compound & case & method & remark & result \\
\hline
the gas-phase abstraction Cu(P(CH3)3)(acac) + CH3 → Cu(CH3C(O)CHC(CH2)O)(P(CH3)3) + CH4 & acac: acetylacetonate & PW6B95-D3(BJ)//ωB97X-D3(BJ) & the same calculation in ωB97M-V missed its lab check on activation energies & enthalpy of activation at 298 K (doublet pathway, from separated reactants) 30.6 kJ/mol \\
gas-phase ligand-exchange reaction BH2Br + SiH4 → BH3 + SiH3Br & - & PBE0-D3(BJ)//ωB97X-D3(BJ) & not checked against measurements & activation enthalpy ΔH‡ at 298 K for the singlet pathway from isolated reactants 30.0 kJ/mol \\
the gas-phase protolysis AlH(CH3)2 + CH3CH(CH3)OH → Al(CH3CH(CH3)O)(CH3)2 + H2 & - & r²SCAN-D4//ωB97X-D3(BJ) & the same calculation in ωB97M-V missed its lab check on activation energies & activation enthalpy ΔH‡ at 298 K for the singlet pathway from isolated reactants -57.7 kJ/mol \\
the gas-phase protolysis Ni(CH2CHCH2)Cp + (CH3)3CNH2 → Ni((CH3)3CNH)Cp + CH3CHCH2 & - & PW6B95-D3(BJ)//ωB97X-D3(BJ) & the same calculation in ωB97M-V missed its lab check on activation energies & 298 K activation enthalpy for the triplet channel measured from the separated-reactant asymptote 88.5 kJ/mol \\
homogeneous gas reaction OsO4 + H2S → OsO3(OH)(SH) (addition route) & - & CCSD(T)//ωB97X-D3(BJ) & not checked against measurements; its basis overbinds saddles with such heavy atoms, so the barrier is probably too low & activation enthalpy ΔH‡ at 298 K for the singlet pathway from isolated reactants 112.6 kJ/mol \\
gas-phase abstraction pathway from Ta(CH3O)5 + O to Ta(CH3O)4(HCHO) + OH & - & r²SCAN-D4//ωB97X-D3(BJ) & the same calculation in ωB97M-V missed its lab check on activation energies; the saddle lies below the separated products & 298 K activation enthalpy for the triplet channel measured from the separated-reactant asymptote -111.2 kJ/mol \\
gas-phase abstraction Ru(chd)(CO)3 + O → Ru(cyclo[CH2CHCHCHCHCH])(CO)3 + OH & chd: 1,3-cyclohexadiene & PW6B95-D3(BJ)//ωB97X-D3(BJ) & the same calculation in ωB97M-V missed its lab check on activation energies; the saddle lies below the separated products; a far lower saddle may exist & 298 K activation enthalpy for the triplet channel measured from the separated-reactant asymptote -89.9 kJ/mol \\
gas-phase conversion of NbCl5 to Nb(CH3S)Cl4 via protonolysis by CH3SH with release of HCl & - & PW6B95-D3(BJ)//ωB97X-D3(BJ) & the same calculation in ωB97M-V missed its lab check on activation energies & activation enthalpy ΔH‡ at 298 K for the singlet pathway from isolated reactants 9.4 kJ/mol \\
gas-phase protolysis Rh(EtCp)(chd) + HCOOH → Rh(HCOO)(chd) + EtCpH & EtCpH: 1-ethylcyclopentadiene, chd: 1,3-cyclohexadiene & ωB97M-V//ωB97X-D3(BJ) & this method missed its lab check on activation energies & activation enthalpy ΔH‡ at 298 K for the singlet pathway from isolated reactants 115.5 kJ/mol \\
gas-phase reaction of CpNi(η³-C3H5) with SiH(CH3)3 to give CpNiH and Si(CH2CHCH2)(CH3)3 & - & r²SCAN-D4//ωB97X-D3(BJ) & not checked against measurements; the saddle lies below the separated products; part of the path wasn't followed, so the barrier may be higher & activation enthalpy ΔH‡ at 298 K for the singlet pathway from isolated reactants 114.4 kJ/mol \\
the gas-phase ligand exchange SiHCl(CH3)2 + SiH4 → SiH2ClCH3 + SiH3CH3 & - & CCSD(T)//ωB97X-D3(BJ) & not checked against measurements & activation enthalpy ΔH‡ at 298 K for the singlet pathway from isolated reactants 281.9 kJ/mol \\
reaction SiBr4(g) + SiHCl3(g) → SiBr3SiCl3(g) + HBr(g) & - & PBE0-D3(BJ)//ωB97X-D3(BJ) & not checked against measurements & activation enthalpy ΔH‡ at 298 K for the singlet pathway from isolated reactants 249.3 kJ/mol \\
vapor-phase protolysis AlH(CH3)2 + CH3CH(CH3)OH -> AlH(CH3CH(CH3)O)(CH3) + CH4 & - & PBE0-D3(BJ)//ωB97X-D3(BJ) & the same calculation in ωB97M-V missed its lab check on activation energies & activation enthalpy ΔH‡ at 298 K for the singlet pathway from isolated reactants -33.0 kJ/mol \\
the gas-phase ligand exchange Ga(CH3)3 + BBr3 → Ga(CH3)2Br + BBr2CH3 & - & ωB97M-V//ωB97X-D3(BJ) & not checked against measurements & activation enthalpy ΔH‡ at 298 K for the singlet pathway from isolated reactants 17.0 kJ/mol \\
gas-phase protolysis Ni(CH2CHCH2)Cp + HN(CH3)2 → Ni(N(CH3)2)Cp + CH3CHCH2 & - & ωB97M-V//ωB97X-D3(BJ) & this method missed its lab check on activation energies & 298 K activation enthalpy for the triplet channel measured from the separated-reactant asymptote 85.6 kJ/mol \\
gas-phase ligand-exchange reaction SiH2ClCH3 + SiH4 → SiH3Cl + SiH3CH3 & - & PW6B95-D3(BJ)//ωB97X-D3(BJ) & not checked against measurements & activation enthalpy ΔH‡ at 298 K for the singlet pathway from isolated reactants 254.6 kJ/mol \\
gas-phase abstraction Ru(cymene)(chd) + CH3 → Ru(cyclo[CH2CHCHCHCHCH])(cymene) + CH4 & chd: 1,3-cyclohexadiene, cymene: p-cymene & PW6B95-D3(BJ)//ωB97X-D3(BJ) & the same calculation in ωB97M-V missed its lab check on activation energies & enthalpy of activation at 298 K (doublet pathway, from separated reactants) 20.2 kJ/mol \\
gas-phase ligand-exchange reaction ReCl5 + Zn(C2H5)2 → Re(C2H5)Cl4 + Zn(C2H5)Cl & - & PW6B95-D3(BJ)//ωB97X-D3(BJ) (ωB97X-V for some structures) & not checked against measurements; strong spin-orbit coupling is left out & 298 K activation enthalpy for the triplet channel measured from the separated-reactant asymptote -24.3 kJ/mol \\
gas-phase abstraction pathway from Ta(CH3O)5 + H to Ta(CH3O)4(HCHO) + H2 & - & PBE0-D3(BJ)//ωB97X-D3(BJ) & the same calculation in ωB97M-V missed its lab check on activation energies & enthalpy of activation at 298 K (doublet pathway, from separated reactants) 6.8 kJ/mol \\
gas-phase conversion of Ni(CH2CHCH2)2 to Ni(CH2CHCH2)Br via protonolysis by HBr with release of CH3CHCH2 & - & PBE0-D3(BJ)//ωB97X-D3(BJ) & the same calculation in ωB97M-V missed its lab check on activation energies & activation enthalpy ΔH‡ at 298 K for the singlet pathway from isolated reactants 10.5 kJ/mol \\
gas-phase reaction MoCp2 + Si(OOH)(OSiH3)3 → MoH(OOSi(OSiH3)3)Cp2 & second reactant: a molecular model of a hydroperoxide; surface modeled: silica & PW6B95-D3(BJ)//ωB97X-D3(BJ) & not checked against measurements & 298 K activation enthalpy for the triplet channel measured from the separated-reactant asymptote 34.9 kJ/mol \\
bimolecular gas-phase abstraction step SiH3 + CrO2Cl2 → SiH3Cl + CrO2Cl & - & ωB97M-V//ωB97X-D3(BJ) & this method missed its lab check on activation energies & enthalpy of activation at 298 K (doublet pathway, from separated reactants) -7.8 kJ/mol \\
the gas-phase protolysis Pt(MeCp)(CH3)3 + HBr → Pt(CH3)3Br + MeCpH & MeCpH: 1-methylcyclopentadiene & PW6B95-D3(BJ)//ωB97X-D3(BJ) & the same calculation in ωB97M-V missed its lab check on activation energies & activation enthalpy ΔH‡ at 298 K for the singlet pathway from isolated reactants 65.6 kJ/mol \\
gas-phase reaction Ru(C2H5)Cp(CO)2 + Si(CH3)(OSiH3)3 → Ru(C2H5)(CH3)(CO)2 + Si(OSiH3)3(cyclo[CHCHCHCHCH]) & second reactant: a molecular model of a methyl; surface modeled: a low-k organosilicate & r²SCAN-D4//ωB97X-D3(BJ) & not checked against measurements; another of the model's groups binds in the highest saddle, which may lie too low; part of the path wasn't followed, so the barrier may be higher & activation enthalpy ΔH‡ at 298 K for the singlet pathway from isolated reactants 252.0 kJ/mol \\